formula & symmetry & system & functional & remark & surface energy [J/m²] \\
\hline
hexagonal Sc4InN3 & P63/mmc & (10-12)-oriented surface & r2SCAN & - & 1.66 \\
tetragonal BaHg2Sn2 & P4/nmm & (111)-oriented surface & r2SCAN & - & 0.51 \\
9R Li & - & (0001)-oriented surface & r2SCAN+rVV10 & - & 0.55 \\
La3GaO6 & Cmc21 & (110) surface & r2SCAN & - & 0.87 \\
orthorhombic Bi3SiS6 & Cmc21 & (110)-oriented surface & r2SCAN+rVV10 & - & 0.15 \\
trigonal Ti3NbIn2C2 & P3m1 & (0001)-oriented surface & PBEsol & - & 1.86 \\
orthorhombic Ti3O3N2 & Cmcm & (110)-oriented surface & r2SCAN & - & 0.94 \\
monoclinic Ag2ZnBr2Cl2 & C2 & (110)-oriented surface & r2SCAN+rVV10 & perhaps lowered by a distortion & 0.32 \\
orthorhombic MnVO4 & Cmcm & (121)-oriented surface & r2SCAN & - & 0.58 \\
tetragonal Li2SrAg2 & P4/mmm & (110)-oriented surface & PBEsol & - & 0.63 \\
orthorhombic perovskite CaIrO3 & - & (101)-oriented surface & r2SCAN & - & 1.50 \\
monoclinic Ba2TeO5 & C2/c & (10-1)-oriented surface, alternate slab termination & r2SCAN+rVV10 & may be polar & 1.27 \\
LuPd2Si & Pnma & (301) surface & r2SCAN & - & 1.59 \\
tetragonal PbPd2O4 & I41/a & (101)-oriented surface & PBEsol & - & 1.08 \\
tetragonal Mg3Ta2O8 & I41/a & (121)-oriented surface & r2SCAN & - & 1.01 \\
monoclinic Dy2MgTiO6 & P21/c & (111)-oriented surface & PBEsol & - & 1.30 \\
hexagonal MoRu3 & P63/mmc & (20-21)-oriented surface & r2SCAN & - & 2.95 \\
MoCr3 & Cmcm & (001) surface & r2SCAN & - & 2.69 \\
AlTaO4 & Pbcn & (010) surface & r2SCAN & - & 1.40 \\
ZrPtGe & Pnma & (101) surface & r2SCAN & - & 1.86 \\
rhombohedral Sc2Zr5O13 & R3 & (3-2-12)-oriented surface & r2SCAN & - & 1.07 \\
Fe6Ge5 & C2/m & (021) surface & r2SCAN & - & 1.19 \\
rhombohedral HfBr & R-3m & (0001)-oriented surface & r2SCAN+D4 & - & 0.10 \\
barium tetragermanate-type BaSi4O9 & P321 & (11-21)-oriented surface & r2SCAN & - & 1.17 \\